HSE run on wurtzite aluminum nitride, Hf–S defect pair (Hf_Al–S_N), charge +1, spin 1/2, about Cs symmetry, nucleus: S with 3 Al at 2.21 Å and 1 Hf at 2.41 Å, part of the defect, 2.41 Å from the atom with the most spin (remark: the isotropic part lacks core polarization) finished: ³³S principal hyperfine coupling constant of smallest magnitude = -11.2 MHz, intermediate-magnitude principal value of the ³³S hyperfine tensor = -12.2 MHz, ³³S HFC tensor principal component (largest in magnitude) = -14.2 MHz